DFT results

Q: What does PET-OMAD-S (machine-learned potential) give for Sc6NiPt3Cu6 (P-6, #174) (P = 6 GPa)?
A: The average volume per atom is 15.5 Å³/atom.

Task: estimate the LDA result for BiI3-type FeCl3 (remark: not the ground state).
Answer: net spin moment 1.24 μB/atom

Q: What does PBEsol give for Ti2HfVN4 (R3m, #160) ((0001) biaxial strain, ε_∥ = +3%, ε_⊥ = 0)?
A: The D(E) averaged from about 0.2 eV below to about 0.2 eV above E_F is 0.528 states/eV per atom, the strain energy is 34.02 meV per atom and the average in-plane stress (σ_xx + σ_yy)/2 (tensile > 0) is 17.98 GPa.

Task: estimate the r2SCAN result for Sn3O (P4/mmm, #123).
Answer: density ρ 6.825 g/cm^3, avg. NN distance r_NN 2.539 Å, a 4.691 Å, cell parameter along the c axis 4.115 Å and mean bond length between the O site and its 4 nearest neighbours 2.345 Å